Crystal & Space group & System & Functional & Remark & Result \\
\hline
Ag3Au2In & P1, No. 1 & - & DFT (r2SCAN) & - & DOS within ~0.4 eV of E_F 0.281 states/eV per atom; enthalpy of mixing ΔH_mix from the R32 end members Ag5In and Au5In -51.06 meV atom⁻¹ \\
IrCu2O5 & C2/c, No. 15 & point defect Se_O (2-fold site), 1 in 30 & DFT-PBEsol & - & DOS within ~0.4 eV of E_F 0.681 states/eV per atom \\
CaZn3In & Fmm2, No. 42 & - & DFT (r2SCAN) & - & DOS within ~0.4 eV of E_F 0.413 states/eV per atom \\
CuAl2-type Ta2Ni & - & - & rMS-RPBEl & - & DOS within ~0.4 eV of E_F 0.902 states/eV per atom \\
L12 titanium trialuminide & Pm-3m, No. 221 & point defect Sn_Al, 1 in 24 & r²SCAN+rVV10 & - & DOS within ~0.4 eV of E_F 0.538 states/eV per atom \\
MgPd14In & P4/mmm & neutral H interstitial, 32-atom cell & hybrid DFT (HSE06) & - & DOS within ~0.4 eV of E_F 0.750 states/eV per atom \\
MoN & P3m1 & H substituting for N, 1 in 18 & SOGGA11 & - & DOS within ~0.4 eV of E_F 0.495 states/eV per atom \\
Nb6CP2 & C2/m, No. 12 & - & DFT-PBEsol & - & DOS within ~0.4 eV of E_F 0.461 states/eV per atom \\
CoCuAl3 & R3m, No. 160 & point defect Ga_Al (next to 3 Co), 1 in 21 & DFT (r2SCAN) & - & DOS within ~0.4 eV of E_F 0.435 states/eV per atom; spin polarisation near the Fermi level -27.94 %; total spin magnetic moment of the cell 11.97 μ_B; largest atomic spin magnetic moment 1.744 μ_B \\
Sr2CoO2Cl2 & I4/mmm, No. 139 & point defect Al_Co, 1 in 5 & HSE12 & doubtful: the run may have ended in a false, metastable or unconverged electronic or spin state & DOS within ~0.4 eV of E_F 0.051 states/eV per atom \\
gamma2-Mn5Al8 & R3m & Si substituting for Mn (next to 6 Al and 6 Mn), 1 in 10 & HSE12s & - & DOS within ~0.4 eV of E_F 0.394 states/eV per atom; spin polarisation near the Fermi level -19.23 %; total spin magnetic moment of the cell 35.4 μ_B; largest atomic spin magnetic moment 4.326 μ_B \\
Pt4Pd5In4 & P-1, No. 2 & point defect Zn_In, 1 in 8 & hybrid DFT (HSE06) & - & DOS within ~0.4 eV of E_F 0.295 states/eV per atom \\
Ti3Se2 & I4/mmm, No. 139 & point defect Te_Se, 1 in 10 & r²SCAN+D3(BJ) & - & DOS within ~0.4 eV of E_F 0.572 states/eV per atom \\
HfZrNb2Sn2 & I4mm, No. 107 & - & hybrid DFT (HSE06) & - & DOS within ~0.4 eV of E_F 0.441 states/eV per atom \\
Zr2CuP & Amm2, No. 38 & neutral point defect Zr_Cu, 28-atom cell & hybrid DFT (HSE06) & - & DOS within ~0.4 eV of E_F 0.441 states/eV per atom \\
LaYIrZn & F-43m, No. 216 & point defect Lu_La, 1 in 8 & optB88-vdW & - & DOS within ~0.4 eV of E_F 0.581 states/eV per atom \\
La5Ir2O12 & C2/m & Ru substituting for Ir, 1 in 4 & DFT-PBEsol & - & DOS within ~0.4 eV of E_F 0.325 states/eV per atom; spin polarisation near the Fermi level 5.98 %; total spin magnetic moment of the cell 0.389 μ_B; largest atomic spin magnetic moment 0.701 μ_B \\
CaMg4Ag2 & P42/mnm, No. 136 & neutral point defect N_i, 28-atom cell & AM05 & - & DOS within ~0.4 eV of E_F 0.400 states/eV per atom \\
TiNb3C2N2 & R3m & Se substituting for C (next to 3 Nb and 3 Ti), 1 in 8 & OFR2 & - & DOS within ~0.4 eV of E_F 0.398 states/eV per atom \\
Co3PdZr2Si4 & C222, No. 21 & - & DFT (r2SCAN) & - & DOS within ~0.4 eV of E_F 0.552 states/eV per atom; Voigt–Reuss–Hill shear modulus 105.5 GPa; Hill-averaged Young's modulus 267.3 GPa; enthalpy of mixing ΔH_mix from the I4/mmm end members Co2ZrSi2 and Pd2ZrSi2 35.06 meV atom⁻¹; Poisson's ratio (Voigt–Reuss–Hill average) 0.267; isotropic aggregate V_P 6.929 km s⁻¹ \\
PaP2 (protactinium diphosphide) & P4/nmm, No. 129 & point defect Y_Pa, 1 in 8 & hybrid DFT (HSE06) & doubtful & DOS within ~0.4 eV of E_F 0.359 states/eV per atom \\
W3VS4Se4 & Cm, No. 8 & neutral point defect S_Se (site 4 of 4), 24-atom cell & GFN1-xTB (tight binding) & doubtful: it relaxed to a cell whose proportions differ from the given one's by over 8% & DOS within ~0.4 eV of E_F 0.397 states/eV per atom \\
TiTaPt2Al4 & Pmm2, No. 25 & neutral point defect V_Ti, 32-atom cell & DFT-PBEsol & - & DOS within ~0.4 eV of E_F 0.605 states/eV per atom \\
BaCoGa4 & Pmma, No. 51 & point defect Cu_Co, 1 in 4 & hybrid DFT (HSE06) & - & DOS within ~0.4 eV of E_F 0.300 states/eV per atom \\
Mo3Ir & Pm-3n & Mg substituting for Ir, 1 in 8 & DFT (r2SCAN) & - & DOS within ~0.4 eV of E_F 0.975 states/eV per atom \\
Ca2CuO3 (dicalcium cuprate) & Immm, No. 71 & - & HSEsol & - & DOS within ~0.4 eV of E_F 0.097 states/eV per atom \\
Sr3Pd7Al2 & C2/m, No. 12 & neutral point defect V_Sr (16-fold site), 36-atom cell & hybrid DFT (HSE06) & - & DOS within ~0.4 eV of E_F 0.288 states/eV per atom \\
Dy4Ir7Ge6 & Im-3m, No. 229 & - & BEEF-vdW & - & DOS within ~0.4 eV of E_F 1.259 states/eV per atom; spin polarisation near the Fermi level -69.57 %; largest atomic spin magnetic moment 4.603 μ_B \\
Sc4Zn3Al & R-3m & neutral Sc vacancy (14-fold site), 32-atom cell & vdW-DF3-opt1 & - & DOS within ~0.4 eV of E_F 0.805 states/eV per atom \\
ScPt2Si2 & P4/nmm, No. 129 & point defect Ta_Sc, 1 in 8 & DFT (r2SCAN) & - & DOS within ~0.4 eV of E_F 0.366 states/eV per atom \\
Zr3Au2In & P4/mmm, No. 123 & point defect Hf_Zr (next to 4 Au, 4 In and 4 Zr), 1 in 12 & r²SCAN+SOC & - & DOS within ~0.4 eV of E_F 0.847 states/eV per atom \\
In3Se4 & R-3m, No. 166 & point defect Pd_In (3-fold site), 1 in 12 & DFT (r2SCAN) & - & DOS within ~0.4 eV of E_F 0.204 states/eV per atom \\